When a (0001) film of TaGe2 (about 11 Å thick) is calculated with PBEsol, the work function is 4.40 eV. When the (110) surface of TiVC2 (space group P4/mmm) (12.6 Å film) is calculated with r²SCAN, the work function is 4.11 eV. When the (111) surface plane of L12 Zn3Ti (11.1 Å thick) is calculated with PBE, the work function is 3.88 eV. When a two-dimensional crystal of monoclinic ZrHfSe2Te2 (space group P2/m) (N = 4 layers) is calculated with r²SCAN+D3(BJ)-ATM+SOC, the work function is 5.01 eV.